Calculations on Cu2Co2PtNi in P4/mmm with DFT (PBEsol) yield an average volume per atom of 11.6 Å³/atom.